First-principles data

[r²SCAN+rVV10 with HSE06 band edges] Al₄Sb₃As (P4̄3m), P_Al, atomically ordered alloy, each species in equilibrium with its pure elemental phase (remark: not checked against measurements): energy of defect formation with the Fermi level at the gap centre = 2.19 eV, most stable charge state with the Fermi level at midgap = 0.00 e
[r2SCAN meta-GGA] titanium carbide (Fm3̄m), La in solid solution, chemical potentials bounded by the elemental phases or spontaneous vacancy formation, competing compounds not considered (remark: this method missed its lab check; this route is in doubt): activation energy for Ti-vacancy-mediated diffusion at equilibrium under Ti-rich conditions, referenced to the most stable site = 6.71 eV, activation energy for Ti-vacancy-mediated diffusion at equilibrium under C-rich conditions, referenced to the most stable site = 5.91 eV
[rev-vdW-DF2] Al(C₂H₅)₃ adsorbed at Al/Ni-terminated NiAl(110) with 2.4 nm⁻² of pre-adsorbed dmap, 1.64 nm² cell, dmap: 1-dimethylamino-2-propoxide (remark: this method missed its lab check on clean surfaces; it may split as it lands; the layer has a lower arrangement that the search missed): adsorption energy E_ads (negative = bound) = -0.55 eV
[r²SCAN+rVV10] H-terminated InN(0001) apart from the reaction site, reaction H2O(g) + CH3* → OH* + CH4(g) (exchange with a surface group; the molecule's H atom bonds to the surface group's C atom, and the rest of the molecule stays on the surface) at a surface In atom, H adatoms at 0.75 per surface atom, one of them on an adjacent In, 1.30 nm² cell: transition-state Bader charge of the reacting In atom = 1.55 e, transition-state Bader charge of the reacting C atom = -0.47 e, transition-state Bader charge of the reacting O atom = -1.21 e, transition-state Bader charge of the reacting H atom = 0.44 e
[HSE06 hybrid DFT] wurtzite aluminum nitride, Ge_Al–Hᵢ pair, charge +1, spin 1/2, about Cs symmetry, nucleus: Ge with 4 N at 1.87 Å, part of the defect, 2.52 Å from the atom with the most spin (remark: this charge is never the stable one; the isotropic part lacks core polarization): germanium-73 hyperfine tensor eigenvalue closest to zero = -2.85 MHz, ⁷³Ge A-tensor principal component (second largest in magnitude) = -3.11 MHz, ⁷³Ge principal hyperfine coupling constant (largest in magnitude) = -3.78 MHz
[LAK] interstitial H in a stack of monoclinic HfO2(010) between Mo(110) electrodes, 3.5 Å from the electrode's outer plane at interface 1, in the monoclinic HfO2, 9.4×10¹³ per cm² (remark: one site in one model; the defect moves or rebonds away from this site; only one void was searched; not checked against measurements): E^f at EF of the metal electrode, vs. H₂ molecules = 0.47 eV
[transition-state theory on r²SCAN+rVV10] Al₃O₃N (amorphous), one Kr atom (remark: not checked against measurements; a learned potential made the glass; uncertain by an order of magnitude or more; a real film may be far more permeable; in some cells a lower path may be missing, or what the saddle joins is unconfirmed, or the top is approximate, as no saddle converged, or the gas only turns or shifts at the saddle, or one of the path's saddles is unconfirmed, so the barrier may be too low): base-10 logarithm of the dilute-gas permeability P in mol/(m s Pa) at 25 °C, median across 5 cells = -128.4, base-10 logarithm of the dilute-gas permeability P in mol/(m s Pa) at 200 °C, median across 5 cells = -86.4, base-10 logarithm of the dilute-gas permeability P in mol/(m s Pa) at 400 °C, median across 5 cells = -65.0
[r²SCAN+rVV10] CuI surface with (110) orientation, reaction Cu* + I* + CH4(g) → Cu vacancy + Cu(CH3)(g) + HI(g) at a top Cu atom (originally bonded to 3 I), lateral cell area of 1.52 nm² (remark: this method missed its lab check on which materials etch; includes a rearrangement of the surface; the vacancy's form may be peculiar to r2SCAN+rVV10): overall reaction energy per atom removed = 5.57 eV
[RPBE on rescaled r²SCAN geometries] molybdenum (Im3̄m), pair of hydrogen interstitials, pair at 3.14 Å in a cell of 108 lattice sites, no bridging host atoms, 4 Mo in the first shell of each H (remark: not checked against measurements): binding energy Eb (positive values indicate an attractive interaction) = 0.023 eV
[transition-state theory with Eckart tunneling on ωB97M-V//ωB97X-D3(BJ)] SiH₂I₂ + SiF₂ → SiH₂ISiF₂I (insertion, gas phase) (remark: this method missed its lab check on rates; may be far slower at low pressure): log10 of the high-pressure-limit rate constant (cm³ molecule⁻¹ s⁻¹) at 100 °C = -23.7, log10 of the high-pressure-limit rate constant (cm³ molecule⁻¹ s⁻¹) at 200 °C = -21.8, log10 of the high-pressure-limit rate constant (cm³ molecule⁻¹ s⁻¹) at 300 °C = -20.5, log10 of the high-pressure-limit rate constant (cm³ molecule⁻¹ s⁻¹) at 400 °C = -19.6
[RPBE] O vacancy near the interface of SiO₂-on-Si(001) (structure model 3), 0.9 Å into the Si from interface 1, total charge 0, reaction: among the atoms of Si-Si + NH3, a step that breaks N-H and forms Si-H (remark: one path at one site in one model; not checked against measurements): reaction energy, ΔE = -0.06 eV
[RPBE on r²SCAN geometries] intermetallic Mo₃Al (Pm3̄n), vacancy-mediated zinc diffusion, replacing molybdenum, with a molybdenum-site vacancy as its partner (remark: not checked against measurements; an upper bound; activation energies built on it missed their lab check): activation energy for migration in three dimensions = 3.23 eV, peak energy of the highest impurity–vacancy exchange step, measured from the most strongly bound impurity–vacancy pair = 1.68 eV